First-principles data

monoclinic Y2HfO5 (space group P21/c) was studied in r2SCAN meta-GGA, where its heat of formation equals -3.78 eV atom⁻¹.
Within r2SCAN meta-GGA, Ag2Au3Ga (space group C2/c) is found to have a heat of formation of -0.10 eV atom⁻¹.
tetragonal Ti2WZn (space group P4/mmm) was studied in r2SCAN meta-GGA, where its heat of formation equals -0.08 eV atom⁻¹.
rhombohedral Mg2Cu3Zn (space group R-3m) was studied in r2SCAN meta-GGA, where its heat of formation equals -0.18 eV atom⁻¹.